We ran RPBE on r²SCAN geometries on Fe impurity in tetragonal CuAl₂ (copper dialuminide) [I4/mcm, No. 140] (chemical potentials bounded by the elemental phases or spontaneous vacancy formation, competing compounds not considered) (remark: the same calculation in r2SCAN missed its lab check; this route is in doubt) and found that its equilibrium E_a for Al-vacancy-assisted diffusion from the ground-state site, Cu-rich is 2.48 eV and its Al-rich equilibrium activation enthalpy of diffusion via V_Al, with its most stable site as the zero of energy is 3.39 eV.